Relaxed structures from a DFT study of a free-standing 0.66 nm thick (112) film of NbP (I41md); 6 atomic layers, unlike faces with the top one Nb-terminated, with 3.4 N atoms/nm² adsorbed in an ordered layer on the top face

They can include metastable forms, forms that only their symmetry keeps from distorting, and reference structures, such as a clean host or a free molecule. Many lattices were held, and may come from another functional.

A film (1 N, 6 Nb and 6 P atoms), relaxed in PBEsol:
13
Lattice="4.7377 0 0 0 6.2069 0 0 0 19.7" pbc="T T F"
P 2.445 0.863 7.332
P 1.176 3.962 7.352
Nb 0.037 1.769 7.837
Nb 3.592 4.864 7.808
P 3.591 3.109 9.548
P 0.023 6.189 9.533
Nb 2.389 0.9 9.866
Nb 1.199 3.942 9.914
P 2.451 5.321 11.546
P 1.326 2.171 11.887
Nb 3.772 3.28 12.142
Nb 0.108 6.021 12.087
N 4.694 4.496 13.282

A film (1 N, 6 Nb and 6 P atoms), relaxed in PBEsol:
13
Lattice="4.7377 0 0 0 6.2069 0 0 0 19.7" pbc="T T F"
P 2.387 1.01 7.439
P 1.102 4.116 7.445
Nb 4.726 1.904 7.894
Nb 3.499 5.017 7.887
P 4.698 0.127 9.618
P 3.533 3.24 9.573
Nb 2.337 1.018 10.001
Nb 1.163 4.124 10.02
P 2.35 5.439 11.872
Nb 4.695 0.043 12.02
P 1.044 2.268 11.972
Nb 3.426 3.139 12.044
N 2.109 2.512 13.271

A film (1 N, 6 Nb and 6 P atoms), relaxed in PBEsol:
13
Lattice="4.7377 0 0 0 6.2069 0 0 0 19.7" pbc="T T F"
P 2.468 0.938 7.503
P 1.176 4.016 7.522
Nb 0.066 1.814 7.967
Nb 3.578 4.926 7.982
P 3.583 3.131 9.648
P 0.051 0.042 9.675
Nb 2.425 0.885 10.074
Nb 1.217 4.006 10.099
P 1.467 2.265 11.961
Nb 0.024 0.05 12.111
Nb 3.79 3.176 12.089
P 2.397 5.309 12.087
N 0.218 1.848 13.097

A film (1 N, 6 Nb and 6 P atoms, net moment 0.1 μB), relaxed in r2SCAN:
13
Lattice="4.7377 0 0 0 6.2069 0 0 0 19.7" pbc="T T F"
P 2.485 0.932 7.459
P 1.156 4.009 7.481
Nb 0.067 1.809 7.95
Nb 3.571 4.923 7.966
P 0.047 0.035 9.675
P 3.584 3.128 9.652
Nb 2.422 0.887 10.063
Nb 1.216 4.004 10.096
P 1.472 2.262 11.978
Nb 0.017 0.05 12.126
Nb 3.791 3.188 12.11
P 2.39 5.311 12.139
N 0.242 1.866 13.119

A film (1 N, 6 Nb and 6 P atoms), relaxed in r2SCAN:
13
Lattice="4.7377 0 0 0 6.2069 0 0 0 19.7" pbc="T T F"
P 1.219 3.883 7.441
P 2.545 0.783 7.461
Nb 0.11 1.677 7.945
Nb 3.647 4.788 7.969
P 3.678 3.003 9.677
P 0.102 6.119 9.696
Nb 1.309 3.919 10.007
Nb 2.498 0.757 10.065
P 1.262 2.142 11.709
P 2.362 5.193 12.081
Nb 4.649 0.113 12.34
Nb 3.591 2.829 12.277
N 3.778 1.336 13.512
